Simulation summary

Task: estimate the r2SCAN+U result for Na2FePtO4(OH) (C2/m).
Answer: theoretical smallest direct gap 1.80 eV

Q: What does r²SCAN give for Li1 O3 Sb1 (C2/m, No. 12)?
A: The net magnetization is 0.0 μ_B/atom.